Calculated properties

Cu2 Ir1 Mn3 Si6 (#12) / r2SCAN / mean Cu-site bond distance (CN = 14): 2.620 angstrom